HSE12 gives the (11-20) surface of In4AlN2As3 in R3m, no. 160 (5.9 Å film) (remark: doubtful: this k-mesh is coarse for a metal) an IP of 5.58 eV.